DFT results

formula  symmetry  case  functional  remark  result
cubic scandium oxide  -  substitutional F on the O site (F<sub>O</sub>), defect charge of -1  r²SCAN  -  mean Bader charge on 4 O atoms at 3.1 Å from the defect centre -1.38 e; mean Bader charge on 2 O atoms at 3.5 Å from the defect centre -1.38 e; Bader atomic charge at a single Sc site (distance to defect centre: 3.9 Å) 2.07 e; Bader atomic charge at a single O site (distance to defect centre: 4.3 Å) -1.37 e; Bader atomic charge at a single Sc site (distance to defect centre: 4.5 Å) 2.07 e; Bader atomic charge at a single Sc site (distance to defect centre: 5.2 Å) 1.90 e
hydroxylated α-quartz SiO<sub>2</sub>(0001) (9.7 geminal silanols/nm²)  -  etch step (*O)2Si(OH)2 + H2O(g) + H2O(g) → (*O)Si(OH)3 + *OH + H2O(g) (H2O breaking the Si-O back bond, with a second H2O as the proton's relay), simulation box with 1.44 nm² in-plane area  r²SCAN+rVV10  -  post-reaction outward dipole of the simulation cell minus that of the pre-reaction surface (any gas-phase product excluded) 0.06 e Å
polar orthorhombic (Pca21) Hf0.5Zr0.5O2 with Al on 12.5% of the cation sites and Nb on 12.5% of the cation sites  -  stress-free, one quasi-random Hf12Zr12Al4Nb4O64 cell, uniform polarization reversal with the polar and spacer layers swapping roles  PBEsol  the same calculation in r2SCAN+rVV10 missed its lab check; real films switch at far lower fields  homogeneous-switching coercive field from the path's steepest slope, forward 5.9 MV/cm; theoretical intrinsic coercivity from the steepest slope of the polarization-reversal path, backward 5.8 MV/cm
surface vacancy V_Rh on Rh/Si-terminated RhSi(100) (B20 structure)  -  unreconstructed surface, lowest-energy termination  RPBE + transition-state theory with r²SCAN vibrations  the same calculation in r2SCAN missed its lab check on pure metals' adatoms  log₁₀ defect diffusivity (cm²/s) at 300 °C along the faster of two perpendicular in-plane axes -17.9; log₁₀(δD_s in cm³/s) at 100 °C (faster of two orthogonal surface directions, stoichiometric crystal) -47.9; log₁₀(δD_s in cm³/s) at 300 °C (faster of two orthogonal surface directions, stoichiometric crystal) -34.0; log₁₀(δD_s in cm³/s) at 400 °C (faster of two orthogonal surface directions, stoichiometric crystal) -30.1
the gas-phase ion-pair formation e⁻ + VI → V⁺ + I⁻ + e⁻  -  -  ωB97M-V//ωB97X-D3(BJ)  not checked against measurements  0 K thermochemical threshold energy 6.59 eV
sinoite (disilicon dinitride oxide)  -  N-on-O antisite (N<sub>O</sub>), charge 0, spin 1/2, about Cs symmetry, nucleus: N with 3 Si at 1.72 to 1.73 Å, 2.76 Å from the atom with the most spin, mean of 2 alike  HSE06  -  nitrogen-14 hyperfine interaction tensor eigenvalue closest to zero -0.11 MHz; intermediate-magnitude principal value of the ¹⁴N hyperfine tensor -0.24 MHz; ¹⁴N HFC tensor principal value of greatest magnitude 5.15 MHz; core spin-polarisation contribution to the ¹⁴N Fermi contact term -1.60 MHz
isolated neutral Kr–Rb atom pair  -  different orbitals for different spins, lowest state found  scalar-relativistic CCSD(T)  unlike r2SCAN's  net unpaired electron count at an internuclear distance of 1.2 Å 1; net unpaired electron count at an internuclear distance of 1.3 Å 1
tetragonal GeSi<sub>3</sub>  #115  substitutional Ta on the Si site (Ta<sub>Si</sub>), ordered alloy, host site 2g (neighbors: 2 × Si, 2 × Ge, ⟨d⟩ = 2.38 Å), growth limit of lowest defect formation energy, μ − μ(element) = -1.38 eV for Ta and 0 eV for Si  r²SCAN with HSE06 band edges  not checked against measurements  defect formation energy ΔH<sub>D</sub>,q (q = +1, E<sub>F</sub> = E<sub>V</sub>) 4.35 eV; defect formation energy ΔH<sub>D</sub>,q (q = 0, E<sub>F</sub> = E<sub>V</sub>) 4.71 eV; defect formation energy ΔH<sub>D</sub>,q (q = -1, E<sub>F</sub> = E<sub>V</sub>) 5.41 eV; energy of defect formation with the Fermi level at the gap centre 4.71 eV
reaction step from Al(CH<sub>3</sub>)<sub>3</sub>Cl* and MoO<sub>2</sub>Cl* to Al(CH<sub>3</sub>)<sub>2</sub>Cl* and MoO<sub>2</sub>(CH<sub>3</sub>)Cl* on the Mo(321) facet  -  -  RPBE//rev-vdW-DF2  this method puts whole depositions too far uphill  ΔE of reaction with adsorbates at infinite separation -0.60 eV
beta-silicon nitride  -  O-vacancy pair (O<sub>N</sub>–Va<sub>N</sub>), q = -1, point group Cs  HSE06 at r²SCAN's lattice  -  ⟨d(O–Si)⟩ over 2 Si neighbors of the defect O 1.647 angstrom
free-standing monolayer ZrNCl (β)  -  -  rev-vdW-DF2  such values missed their lab check  valence band maximum vs. vacuum -6.88 eV
2H-tungsten diselenide  #194  vacant Se site (Va<sub>Se</sub>), 2H polytype, at the measured lattice, charge 0, atom: Se with 3 W at 2.49 Å, 3.5 Å from the defect  PBEsol ΔSCF on r²SCAN geometries  such values missed their lab check, which had only other elements  Se 3d binding energy shift with respect to the pristine bulk -0.08 eV